DFT results

AlSbSe3 in C2/m by HSE06+D3(BJ) → formation enthalpy -0.5 eV/atom
Sr2Au in No. 58, biaxial ε∥ = +2.4%, (010) plane by PET-MAD-S 1.6 (machine-learned potential) → mean atomic volume 42 Å3/atom
SrMgO2 in No. 152 by vdW-DF3-opt2 (remark: doubtful) → directionally averaged hole effective mass (harmonic mean) 3.285 m_e
Ti3Pt4 in No. 139, +0.8% axial strain in the [100] direction by HSEsol → N(E) within ~0.2 eV of EF 0.488 states/eV per atom, energy difference ΔE with respect to the unstrained lattice 0.338 meV per atom, longitudinal stress in uniaxial tension (+) or compression (−) 0.904 GPa
AgHS in Aem2, +1.5% biaxial strain in the (100) plane, other dimensions held by r2SCAN+D3(BJ) (remark: doubtful: it relaxed to a cell whose proportions differ from the given one's by over 8%) → energy difference ΔE with respect to the unstrained lattice 1.270 meV per atom, half-trace of the in-plane stress tensor (compression negative) 0.723 GPa
SrZnTeO5 in C2/c by SevenNet-0 (machine-learned potential) (remark: doubtful: the cell is unstable against strain in DFT) → shear modulus (VRH average) 21.13 GPa, VRH Young's modulus 58.53 GPa, ν (Hill average) 0.385, longitudinal sound velocity vl (polycrystalline) 4.626 km s⁻¹, vt (polycrystal) 2.003 km s⁻¹, Debye temperature from elastic constants 278.1 K
Ba2SbBr in No. 166 by r2SCAN → calculated energy gap 1.2 eV
AuLi in P213 by PET-MAD-S 1.6 (machine-learned potential) → mean atomic volume 15 Å3/atom
Zn2OS in No. 59 by r2SCAN+rVV10 → calculated energy gap 1.6 eV; vs measured: ZnO0.5S0.5 (alloy): band gap = 2.6 eV (film)
Ba2CuO2F2 in No. 139, sheared by +5.4% between the [110] and [001] axes by r2SCAN → calculated energy gap 0.0 eV
InAl3P4 in No. 121 by r2SCAN → lattice constant a 5.576 angstrom, unit-cell parameter c 11.13 angstrom, density 3.067 g cm⁻³, mean nearest-neighbour distance 2.389 angstrom
Pb4SnTe5 in No. 166 by PBEsol → lowest optical phonon frequency at Γ (imaginary shown as negative) 32.90 1/cm
InAl5As3P3 in P3m1 by PBEsol → mean atomic volume 22 Å3/atom
Na3AsS4 in No. 217 by PET-MAD-S 1.6+D3(BJ) (machine-learned potential) → mean atomic volume 21 Å3/atom
RuCoAl in No. 63 by LDA → magnetic moment 0.5 μB/atom
Al2NP in No. 26 by PBEsol → bulk modulus 128 GPa